DFT results

GGA-PBEsol gives cubic NTi in Fm3̄m (in tension along [111], other stresses relaxed) (remark: past the first instability in r2SCAN) a true tensile stress (at 47.5% tensile strain) of 106.5 GPa.

r²SCAN gives monoclinic Ga₂O₃ in C2/m (β-gallia-type structure, axes b < c < a, β = 104°, in uniaxial strain normal to (100), lateral lattice held) a true tensile stress (at 1.2% tensile strain) of 2.73 GPa, a true tensile stress (at 3% tensile strain) of 6.57 GPa, a true tensile stress (at 6% tensile strain) of 11.8 GPa and a true tensile stress (at 7.5% tensile strain) of 13.6 GPa.

RPBE predicts that Al in Fm-3m (under a constant hydrostatic pressure of 4 GPa, in tension along [100], other stresses relaxed, stress and strain counted from the hydrostatic state) has a true tensile stress (at 1% tensile strain) of 0.83 GPa, a true tensile stress (at 2.5% tensile strain) of 2.09 GPa, a true tensile stress (at 5% tensile strain) of 4.03 GPa, a true tensile stress (at 7.5% tensile strain) of 5.82 GPa, a true tensile stress (at 10% tensile strain) of 7.49 GPa and a true tensile stress (at 12.5% tensile strain) of 8.96 GPa.

r²SCAN gives cubic NTa in Fm3̄m (in tension along [110], other stresses relaxed) (remark: in r2SCAN the structure is unstable, or nearly so, even before it's strained) a true tensile stress (at 1% tensile strain) of 1.62 GPa, a true tensile stress (at 2.5% tensile strain) of 4.47 GPa, a true tensile stress (at 5% tensile strain) of 7.98 GPa, a true tensile stress (at 6.2% tensile strain) of 9.40 GPa, a true tensile stress (at 6.9% tensile strain) of 9.50 GPa and a true tensile stress (at 7.2% tensile strain) of 9.33 GPa.